Simulation summary

Q: What does HSE06 on r2SCAN geometries give for a Zn atom (bonded to 4 O and 1 H; to 4 O without the defect; 1.82 Å from the defect) at interstitial H (charge -1; as H on metal; nearest metals Ga at 1.6 Å, Zn at 1.8 Å, Zn at 2.9 Å, Ga at 3.1 Å and Zn at 3.5 Å) in InGaZnO<sub>4</sub> (amorphous) (remark: such values missed their lab check; a learned potential made the glass; usually not the lowest form at this charge; includes a lasting rearrangement of the glass; the sign means little, as η is near 1)?
A: The quadrupole coupling C_Q of ⁶⁷Zn is -13.0 MHz.